Mg3SSeTe (Imm2), (100) surface, 6.4 Å film | GGA-PBEsol | VBM depth below vacuum: 5.44 eV
akimotoite (MgSiO3), (0001)-oriented surface, 13.7 Å film | r²SCAN | mean nearest-neighbour distance: 1.806 Å | film thickness t from the outermost nuclear positions: 11.94 Å | shortest interatomic distance: 1.742 Å
GaIn (Pm-3m, cubic), (110)-oriented surface, 12.5 Å film | r²SCAN | surface energy per unit area: 0.40 J m⁻²
Rb3CsH4 (Pm-3m, cubic), Na replacing Cs, 1 in 4 | DFT-LDA (remark: doubtful: it includes the strain energy of another functional's geometry) | energy of substitution: 0.20 eV
Hf2SnSiO8 (I-4m2) | r²SCAN | electron effective mass: 0.58 m₀
Cu2NI (C2, monoclinic) | GGA-PBEsol | cell volume per atom: 19.3 Å^3/atom
InLiAg6S4 (I222, orthorhombic) | GGA-PBEsol (remark: doubtful: the cell and its end members may not have kept one structure) | excess enthalpy over a mechanical mixture of Ibam Ag3LiS2 and Ibam Ag3InS2: -15.36 meV/atom
Mn3Ge (Pm-3m, cubic), (111)-oriented surface, 4.1 Å film | WC | calculated VBM–CBM gap: 0.00 eV [observed: bulk Mn3Ge (phase not stated): band gap 0 eV (a metal, no gap)]
alpha-FeSO4 (Cmcm, orthorhombic) | HSE | calculated VBM–CBM gap: 3.87 eV
GeSi4C (P3m1, trigonal), neutral Si vacancy (site 3 of 4), 24-atom cell | GGA-PBE | N(E) within ~0.4 eV of EF: 0.199 states/eV per atom
SnSi4C3Ge2 (Cm), neutral C-on-Ge antisite (3-fold site), 30-atom cell, from the pure elements | GGA-PBEsol (remark: doubtful: it includes the strain energy of another functional's geometry) | defect formation enthalpy ΔHf: -1.44 eV
FeCo (Cmmm, orthorhombic), (100)-oriented surface, 6.9 Å film | GGA-PBEsol | magnetic moment per atom: 2.26 μ_B/atom